Computed values

formula  system  functional  remark  near-Fermi-level density of states (DOS, window half-width ≈ 0.4 eV) [states/eV per atom]
ZrYCl2  neutral antisite yttrium on the zirconium sublattice in a sheet, 36-atom simulation cell  r2SCAN  doubtful  0.624